{"formula": "Mg2Au", "sg": "P-62m, hexagonal", "xc": "r2SCAN", "450 nm reflectance [%]": 76, "550 nm reflectance [%]": 81, "633 nm reflectance [%]": 79, "650 nm reflectance [%]": 79}
{"formula": "K4IrH6", "sg": "Im-3m, cubic", "xc": "r2SCAN", "450 nm reflectance [%]": 6, "550 nm reflectance [%]": 2, "633 nm reflectance [%]": 2, "650 nm reflectance [%]": 3}
{"formula": "Sc3ZrRu4", "sg": "R-3m, rhombohedral", "xc": "r2SCAN", "450 nm reflectance [%]": 42, "550 nm reflectance [%]": 47, "633 nm reflectance [%]": 42, "650 nm reflectance [%]": 41}
{"formula": "LaNi3", "sg": "R-3m", "xc": "r2SCAN", "450 nm reflectance [%]": 55, "550 nm reflectance [%]": 58, "633 nm reflectance [%]": 60, "650 nm reflectance [%]": 60}